Calculated properties

r²SCAN on r²SCAN+rVV10 geometries predicts that a surface Sn atom (bonded to 6 O; 1.2 Å below the surface's top heavy atom; one of 6 alike) of bare (110)-oriented surface of rutile-structured SnO2 has an atoms-in-molecules (AIM) charge on Sn in the ground state of 2.52 e and a Sn Bader charge (core-hole state, incl. hole charge) of 2.83 e.
rev-vdW-DF2 gives the reaction Co(CH2CHCH2)(CO)3* + H* → Co(CO)3* + CH3CHCH2* on Si-terminated CoSi2(111) (remark: this method missed its lab check; an adsorbed state has a lower form, perhaps behind a barrier; the path may rise further; a lower path, on which other bonds change too, may exist; only an estimate, as no saddle converged) an activation energy relative to the separately adsorbed reactants of 0.93 eV.
LAK on r²SCAN geometries predicts that an O atom (bonded to 2 In and 1 Ga; 3.90 Å from the defect) at interstitial H (charge -1; as a hydroxyl; nearest metals Ga at 2.4 Å, In at 2.8 Å, In at 2.8 Å, Ga at 2.9 Å and Zn at 2.9 Å) in low-density non-crystalline InGaZnO4 (mass density 5.53 g/cm³) (remark: such values missed their lab check; a learned potential made the glass; it may ionize in a larger cell; metals trap two of the electrons, and in HSE06 such forms are almost never as stable as charge +1; includes a lasting rearrangement of the glass) has a ¹⁷O quadrupole coupling C_Q (eQV_zz/h) of 4.69 MHz.
HSE06 on r²SCAN geometries predicts that heavily molybdenum-doped ZnO (P63mc, 2.78% of the zinc replaced, 1.2×10²¹ dopant atoms/cm³) (periodic array of neutral dopants, at the undoped r2SCAN lattice, site symmetry 3m, no spin-orbit coupling) (remark: not checked against measurements) has an electron Fermi energy (E_F − E_c) with the donors replaced by host atoms and their electrons compensated by jellium of 1.751 eV.
ωB97X-D3(BJ) predicts that gaseous In(C5Me5)Me2⁻ (doublet, rearranged, anion of: dimethyl(pentamethylcyclopentadienyl)indium) has a zero point energy (ZPE) of 7.913 eV.
HSE06 ΔSCF on r²SCAN geometries gives an O atom (neighbours Zn at 1.99 Å (which has 4 O), Zn at 2.03 Å (4 O), Zn at 2.06 Å (3 O), Zn at 2.15 Å (4 O), Zn at 2.41 Å (4 O); 3.36 Å from the defect) at an O vacancy holding one H (charge +1; as H on metal; the missing O was bonded to 4 Zn; nearest metals Zn at 2.0 Å, Zn at 2.1 Å, Zn at 2.2 Å, Zn at 2.6 Å and Zn at 3.6 Å) in amorphous In-Zn-O with In:Zn = 1:5 (remark: not checked against measurements; a learned potential made the glass; includes a lasting rearrangement of the glass; without the cell's charged background, about 0.2 eV higher per unit of positive charge) a core-electron binding energy shift ΔCEBE of O 1s from the O mean in the defect-free film of 0.18 eV.
ωB97X-D3(BJ) gives gaseous FeBr(CO)2⁺ (quintet, cation of: bromodicarbonyliron) a zero point energy (ZPE) of 0.427 eV, a lowest harmonic vibrational frequency of 40 cm-1 and a highest ν_harm of 2350 cm-1.
DD-PBE0 on HSE06 geometries gives a nickel interstitial (Ni_i) in GaN (charge +2, spin 1, about C3v symmetry) a sum of Ga atomic spin populations of 0.06 electrons, a sum of N atomic spin populations of 0.48 electrons and a sum of Ni atomic spin populations of 1.46 electrons.